Calculated properties

formula  symmetry  method  result
In2GeTe  I-42d  HSE06  calculated smallest direct band-gap energy Eg,dir 0.39 eV; volumetric mass density 5.45 g/cm^3; signed distance to the hull of all other phases (positive above) 10 meV/atom
Cu2ZnSiSe3S  Cm  HSE06  calculated smallest direct band-gap energy Eg,dir 1.78 eV
Ba4Pt3O9  P1  HSE06  calculated smallest direct band-gap energy Eg,dir 3.49 eV
Al2AsP  R3m  HSE06  calculated smallest direct band-gap energy Eg,dir 2.99 eV